First-principles data

## fluorinated bixbyite In2O3(111), with 3.4 bridging F per nm², recoil ejection of O from the surface, kick along the outward normal to the O atom, which has 3 O-In bonds to the surface and lies 0.63 Å below the highest atom, 1.78 nm² cell at 0 K, one trajectory after a recoil of 6.958 eV
r2SCAN molecular dynamics results
normal kinetic energy of the O atom at 5.99 fs: 6.10 eV
normal kinetic energy of the O atom at 12.8 fs: 3.95 eV
normal kinetic energy of the O atom at 20.12 fs: 2.18 eV
normal kinetic energy of the O atom at 31.84 fs: 1.26 eV
normal kinetic energy of the O atom at 46.86 fs: 0.72 eV
normal kinetic energy of the O atom at 67.73 fs: 0.42 eV

## rearranged form of fluorinated wurtzite ZnO(10-10), with F, recoil ejection of O from the surface, O recoil of 7.681 eV, one trajectory, polar 25° from the outward normal, azimuth random among open directions, O 1.73 Å below the topmost atom with 3 bonds to surface Zn atoms, 1.34 nm² cell, 0 K
r2SCAN molecular dynamics results
normal kinetic energy of the O atom at 6.72 fs: 5.27 eV
normal kinetic energy of the O atom at 13.41 fs: 3.27 eV
normal kinetic energy of the O atom at 22.23 fs: 1.51 eV
normal kinetic energy of the O atom at 35.85 fs: 0.79 eV
normal kinetic energy of the O atom at 55.68 fs: 0.41 eV
normal kinetic energy of the O atom at 81.44 fs: 0.30 eV

## amorphous HfO2 bearing F, in a rearranged configuration, recoil ejection of O from the surface, single trajectory, O bonded to 2 Hf atoms of the slab and 2.49 Å lower than the highest atom, given 13.32 eV of kinetic energy along the outward normal, 1.19 nm² supercell, T = 0 K
r2SCAN molecular dynamics results
remark: a learned potential made the glass
normal kinetic energy of the O atom at 4.33 fs: 11.83 eV
normal kinetic energy of the O atom at 9.06 fs: 9.24 eV
normal kinetic energy of the O atom at 13.57 fs: 6.73 eV
normal kinetic energy of the O atom at 20.06 fs: 4.57 eV
normal kinetic energy of the O atom at 27.84 fs: 3.28 eV
normal kinetic energy of the O atom at 35.35 fs: 2.58 eV

## initially bare cubic TaN(100), then modified (added O: 7.8 per nm²), recoil ejection of O from the surface, kick along the outward normal to the O atom, which has 2 O-Ta bonds to the surface and is outermost, 0.77 nm² cell at 0 K, one trajectory after a recoil of 11.1 eV
r2SCAN molecular dynamics results
normal kinetic energy of the O atom at 4.75 fs: 9.75 eV
normal kinetic energy of the O atom at 10.06 fs: 6.86 eV
normal kinetic energy of the O atom at 15.41 fs: 4.53 eV
normal kinetic energy of the O atom at 23.36 fs: 2.89 eV
normal kinetic energy of the O atom at 32.78 fs: 2.09 eV
normal kinetic energy of the O atom at 43.34 fs: 1.64 eV

## fluorinated α-Al2O3(0001) (15.3 bridging F nm⁻²), recoil ejection of O from the surface, O recoil of 20.51 eV, one trajectory, polar 25° from the outward normal, azimuth random among open directions, O 2.07 Å below the topmost atom with 4 bonds to surface Al atoms, 1.37 nm² cell, 0 K
r2SCAN molecular dynamics results
normal kinetic energy of the O atom at 4.08 fs: 14.38 eV
normal kinetic energy of the O atom at 8.01 fs: 9.02 eV
normal kinetic energy of the O atom at 14.11 fs: 3.20 eV
normal kinetic energy of the O atom at 23.73 fs: 1.56 eV
normal kinetic energy of the O atom at 37.56 fs: 1.10 eV
normal kinetic energy of the O atom at 51.92 fs: 0.96 eV